RaBa2Sb2 in Pnma / HSE06 hybrid DFT / calculated E_gap: 1.00 eV
Hf2Cr3Re in P63/mmc / r2SCAN meta-GGA / density ρ: 12.53 g cm⁻³ / cohesive energy per atom: 5.21 eV atom⁻¹ / D(E_F): 0.524 per eV per atom
TlMo3Se3 in P63/m / r2SCAN meta-GGA / net magnetic moment μ: 0.00 μB per atom
Tl2SnTe2 in Cm / DFT-LDA / formation energy per atom: -0.22 eV atom⁻¹